Ag2SiTe2Se [No. 36]; HSE06; calculated energy gap 1.11 eV
zinc blende beryllium sulphide; HSE06; calculated direct band gap 6.78 eV
TaFeB3 [No. 63]; r²SCAN+DMFT at 600 K with a fixed double counting; resistivity change with the assumed scattering rate scaled by 0.1 62 %
defect chalcopyrite zinc gallium selenide; HSE06; HSE06 conduction-band complexity factor 1; HSE06 conduction-band effective mass in the light-mass direction 0.17 mₑ; largest principal electron effective mass (HSE06) 0.22 mₑ; minimum vertical separation between the two lowest conduction bands near the CBM (HSE06) 0.97 eV; assured n-type complexity factor calculated with the HSE06 hybrid functional 1; assured HSE06 electron DOS effective mass 0.17 mₑ
Ta4N5 [No. 87]; r2SCAN; E_f -1.27 eV/atom
Sc2Ir6B [No. 225]; Meep, on r²SCAN; extinction ratio of the wire grid at 365 nm 40.0 dB; wire grid polarizer transmission (365 nm) 64 %
Ta3O6N [Cm]; HSE06; calculated energy gap 3.37 eV
half-Heusler YNiBi; r²SCAN+rVV10; bulk modulus B0 91 GPa
Ba2NiWO6 [Fm-3m]; r2SCAN; E_f -2.63 eV/atom
ZnGaAsS [R3m]; Boltzmann equation in r²SCAN+rVV10; fraction of the phonon thermal conductivity carried by interband tunneling at 300 K (r2SCAN BTE) 1.00 %; max-to-min anisotropy ratio of the phonon thermal conductivity at 300 K from r²SCAN BTE calculations 1.05; minimum principal component of κph(300 K) from the BTE at the r²SCAN level 21.67 W m⁻¹ K⁻¹; average phonon linewidth-to-frequency ratio at 300 K from the Boltzmann transport equation with r2SCAN 1.40 %; direction-averaged lattice contribution to the thermal conductivity at 300 K from Boltzmann transport theory at the r2SCAN level 22.41 W m⁻¹ K⁻¹
Sn5Te6 [No. 12]; the bands' velocities (r²SCAN, with PBEsol's spin-orbit correction); plasma energy ħω_p (r2SCAN) 2.42 eV
Zr3SnC [Pm-3m], (110) surface; r2SCAN; surface energy 1.62 J/m²
Cu2CdSnTeS3(010) surface [No. 8]; r2SCAN; surface energy 0.50 J/m²
Hf3P(121) surface [No. 86]; r2SCAN; workfunction 3.66 eV
AuSi [No. 63]; r²SCAN+rVV10; calculated density 9.04 g/cm^3; decomposition energy (negative if stable) 41 meV atom⁻¹; atomization energy per atom 4.27 eV/atom; DOS(EF) 0.046 per eV per atom
Nd2IrAg(001) surface [No. 11]; r2SCAN; surface energy 0.98 J/m²